1. Ag2 S1 Se3 Sn1 Sr1 in No. 1: r2SCAN+rVV10 elastic stiffness C44 14.0 GPa, elastic stiffness C55 10.2 GPa, elastic stiffness C66 18.7 GPa, elastic stiffness C14 -0.1 GPa, elastic stiffness C15 -0.4 GPa, elastic stiffness C16 8.1 GPa
2. P1 Te5 Y6 in No. 12: r2SCAN+rVV10 elastic stiffness C11 110 GPa, elastic stiffness C12 38.1 GPa, elastic stiffness C13 50.7 GPa, elastic stiffness C22 108 GPa, elastic stiffness C23 50.3 GPa, elastic stiffness C33 95.6 GPa
3. H6 K2 O6 Pd1 in No. 148: r²SCAN elastic stiffness C11 58.3 GPa, elastic stiffness C12 22.5 GPa, elastic stiffness C13 32.6 GPa, elastic stiffness C33 56.3 GPa, elastic stiffness C44 27.4 GPa, elastic stiffness C14 8.2 GPa
4. Cr3 O8 Sr2 in No. 2: r2SCAN+U elastic stiffness C24 -9.4 GPa, elastic stiffness C25 -21.9 GPa, elastic stiffness C26 6.4 GPa, elastic stiffness C34 -9.1 GPa, elastic stiffness C35 -11.0 GPa, elastic stiffness C36 -6.8 GPa